Calculated properties

formula; case; method; remark; min. He ion impact energy for threshold recoil [eV]; min. Ne ion impact energy for threshold recoil [eV]; min. Ar ion impact energy for threshold recoil [eV]; min. Kr ion impact energy for threshold recoil [eV]; min. Xe ion impact energy for threshold recoil [eV]; incident e⁻ energy at the onset of ejection by direct momentum transfer [keV]
rearranged form of amorphous HfO2 with F; recoil ejection of O from the surface, kick along the outward normal to the O atom, which has 3 O-Hf bonds to the surface and lies 3.15 Å below the highest atom, 1.19 nm² cell at 0 K; r2SCAN molecular dynamics; "not checked against measurements; a learned potential made the glass; from the kinematics of one elastic head-on hit from behind, so not a sputtering threshold"; 16.5; 10.7; 12.9; 19.6; 27.2; 71.8